DFT results

formula & symmetry & method & remark & result \\
\hline
Zr2Pd9In & P4/mmm, No. 123 & DFT (r2SCAN) & - & bulk modulus B0 175 GPa \\
Tb3Cu4Ge4 & Immm, No. 71 & DFT (r2SCAN) & 4f levels left out & computed VBM–CBM gap 0.0 eV \\
FeF2 & Pbcn, No. 60 & r²SCAN+U & - & distance between the nearest iron and fluorine atoms 2.03 Å \\
Ba3Mn2WO9 & P-3m1, No. 164 & DFT (r2SCAN) & - & ⟨μ_spin(Mn)⟩ including induced moments 3.99 Bohr magnetons \\
WIr5Ga4 & P4/mmm & DFT (r2SCAN) & - & C11 474 GPa; C12 134 GPa; C13 215 GPa; C33 314 GPa; C44 102 GPa; C66 91.7 GPa \\
Yb2BeSi3 & Fmmm, No. 69 & DFT (r2SCAN) & - & average volume per atom 18 Å³/atom \\
Zr(PO4)F & C2/c, No. 15 & DFT (r2SCAN) & - & C44 16.2 GPa; C55 103 GPa; C66 49.7 GPa; C15 -81.1 GPa; C25 -3.9 GPa; C35 1.1 GPa \\
Ta3I7 & Cmce, No. 64 & r²SCAN + spin-orbit coupling & - & VB spin splitting 0.00 meV; VB spin-splitting coefficient α 0.00 eV Å; energy separation of the spin-split conduction bands 0.00 meV; spin-splitting coefficient αCB 0.00 eV Å \\
Na3ScU2Te6 & C2/m & r²SCAN+rVV10 shifted to the HSE06 gap & - & refractive index extrapolated to infinite wavelength 2.89; ε_inf 8.34; index of refraction n for 589 nm light 2.24; zero-frequency electronic birefringence Δn(0) 0.597; birefringence Δn at 589 nm 0.808; direct absorption onset at α = 1 μm⁻¹ 1.17 eV \\
Pb3P2S8 & P213, No. 198 & r²SCAN+rVV10 shifted to the HSE06 gap & - & direct absorption onset at α = 10 μm⁻¹ 3.42 eV; absorption coefficient at 589 nm from direct transitions 0.00 per μm; limiting efficiency of a 0.5-micrometre-thick solar cell based on the direct absorption spectrum 3.3 % \\
C17H14Cl2O3 & P-1, No. 2 & r²SCAN+rVV10 & - & computed minimum direct energy gap 2.10 eV \\
Hf2ZrTiN4 & P2/m, No. 10 & DFT (r2SCAN) & - & C11 477 GPa; C12 145 GPa; C13 179 GPa; C22 485 GPa; C23 179 GPa; C33 456 GPa \\
La4Bi2Te & I-42d & r²SCAN+rVV10 & - & La 5d orbital occupancy per atom 2.2; centre of gravity of the occupied La 5d states with respect to the Fermi energy -1.97 eV; La 4f orbital occupancy per atom 0.1; centre of gravity of the occupied La 4f states with respect to the Fermi energy -1.62 eV; Bi 6s orbital occupancy per atom 1.5; centre of gravity of the occupied Bi 6s states with respect to the Fermi energy -10.89 eV \\
La2Mg2Sn3 & C2/m & DFT (r2SCAN) & - & electronic DOS at the Fermi energy 0.46 per eV per atom \\
NaSb3F10 & P63 & r²SCAN shifted to the HSE06 gap & - & direct absorption onset at α = 1 μm⁻¹ 6.40 eV; computed E_onset − Eg 0.07 eV; direct absorption onset at α = 10 μm⁻¹ 6.49 eV; absorption coefficient at 589 nm from direct transitions 0.00 per μm; limiting efficiency of a 0.5-micrometre-thick solar cell based on the direct absorption spectrum 0.0 % \\
CoZnAs & P4/nmm, No. 129 & DFT (r2SCAN) & - & interband ε2 averaged over 800–2500 nm 20 \\